Computed values

Compound  Case  Theory  Remark  ¹¹⁵In NMR quadrupolar coupling parameter C_Q [MHz]
amorphous InGaZnO4  In atom (bonded to 6 O; 3.22 Å from the defect) at interstitial H (charge -1; as a hydroxyl; nearest metals Ga at 2.4 Å, Ga at 2.4 Å, Zn at 2.6 Å, Zn at 3.1 Å and Zn at 3.1 Å)  LAK on r2SCAN geometries  such values missed their lab check, which had only other elements; a learned potential made the glass; metals trap two of the electrons, and in HSE06 such forms are almost never as stable as charge +1; includes a lasting rearrangement of the glass; the sign means little, as η is near 1  160